Formula	Case	Method	Remark	Core-level Al 2p3/2 binding-energy shift (relative to the substrate's own line) [eV]
amorphous Al2O3 with 7.2 F per nm²	surface Al atom (bonded to F and 4 O, and to F of the adsorbate; 3.3 Å below the adsorbate-free surface's top heavy atom) beside intact adsorbed BF3, coverage 0.90 per nm²	PBEsol ΔSCF on r²SCAN+rVV10 geometries	its lab check passed, but had no case like this; one small patch, and a learned potential made the glass; the surface is metastable, as it has a lower form; a bond of the surface opens	0.31